Computed values

With HSE06, we obtain for an O vacancy with added NH near the interface of SiO2 on Si0.5Ge0.5(001) strained to Si (0.3 Å into the Si0.5Ge0.5 from interface 1) (remark: one site in one model; the passivant doesn't stay bonded at the defect; its rebonding leaves an atom further out short of a bond; this method missed its lab check) an A_iso(29Si) of the atom with the highest spin population, q = -1 of -253.0 MHz. With HSE06, we obtain for Si-site B complexed with H in the vicinity of the Si(001)–SiO2 interface (0.6 Å from interface 1 on the Si side) (remark: one site in one model; this method missed its lab check) an A_iso(29Si) of the atom with the highest spin population, q = +1 of -210.2 MHz.